Computed values

Ga₂InSb₃Te₉, 2D slab | LDA | heat of formation -0.08 eV per atom
BaZrO3 [I4/mcm], La substituting for Zr, 1 in 6 | PBEsol | total spin magnetic moment of the cell 0.956 μ_B | maximum site-projected spin moment 0.165 μ_B